Calculated properties

- CaAl7 intermetallic (space group Fm-3m, #225): DFT-r2SCAN interband ε2 (3 eV) 10, interband ε2 (5 eV) 2.7